{"formula": "Si28B24N54C8H10 model of amorphous SiBCN with 8 at.% hydrogen", "case": "reaction B-C + NH3 → B-NH2 + H-C of one molecule with one B-C bond, at one 1.72 Å bond picked for a low transition state, with the attacked B bonded to 1 N and 2 C, and the leaving C to 4 B at angles of 87°, 109° and 119° to the bond, at the transition state", "xc": "r2SCAN+rVV10", "remark": "the glass is a bond-switching model", "attacked-B Bader charge [e]": 2.19, "Bader charge of the leaving carbon [e]": -2.44, "partial charge (Bader) on the molecule's N [e]": -1.52, "Bader charge of the transferred hydrogen [e]": 0.42}
{"formula": "BPSG (Si28B6P4O75 model, Si:B:P = 14:3:2)", "case": "reaction B-O + H2 → B-H + H-O of one molecule with one B-O bond, at one 1.36 Å bond picked for a low product, with the attacked B bonded to 3 O, and the leaving O to 1 B and 1 Si at an angle of 149° to the bond, in the product", "xc": "r2SCAN+rVV10", "remark": "the glass is a bond-switching model; other bonds change too", "attacked-B Bader charge [e]": 2.22, "Bader charge of the leaving oxygen [e]": -1.48, "atoms-in-molecules (AIM) net charge of the molecule's attacking hydrogen [e]": -0.60, "Bader charge of the transferred hydrogen [e]": 0.66}
{"formula": "sp²-bonded amorphous BN", "case": "reaction B-N + H2 → B-H + H-N of one molecule with one B-N bond, at one 1.51 Å bond picked for a low transition state and for a low product, with the attacked B bonded to 3 N, and the leaving N to 3 B at angles of 105° and 135° to the bond, at the transition state", "xc": "r2SCAN+rVV10", "remark": "the glass is a bond-switching model; the highest of 3 saddles", "attacked-B Bader charge [e]": 2.18, "Bader charge of the leaving nitrogen [e]": -2.12, "atoms-in-molecules (AIM) net charge of the molecule's attacking hydrogen [e]": -0.12, "Bader charge of the transferred hydrogen [e]": 0.12}